Within r2SCAN+rVV10, Ga2B2N3As [Pmm2] (at 4 gigapascals) is found to have a mean electron mass of 0.23 m_e. Within vdW-DF2, Mo2S3Te [P3m1] (-4.5% biaxial strain in the (0001) plane, other dimensions held) is found to have a mean electron mass of 0.51 m_e. Within GGA-PBEsol, ZnInGaTe4 [C2] (under biaxial strain of +1.5% in the (001) plane) is found to have a mean electron mass of 0.09 m_e. InGaSSe [R3m] was studied in r2SCAN+rVV10, where its mean electron mass equals 0.15 m_e. ordered Al1.5Ga0.5O3 [R3] (under biaxial strain of +1% in the (0001) plane) was studied in GGA-PBEsol, where its mean electron mass equals 0.37 m_e. Na3NbO8 [I-42m] was studied in r²SCAN, where its mean electron mass equals 2.56 m_e. Within GGA-PBEsol, ordered Ga0.75Al0.25Sb [Pmm2] (remark: doubtful: the gap is so narrow that the bands may be inverted) is found to have a mean electron mass of 0.02 m_e. Within r2SCAN+rVV10, AlGe2TaO6 [Fm-3m] (at 5 gigapascals) is found to have a mean electron mass of 0.28 m_e.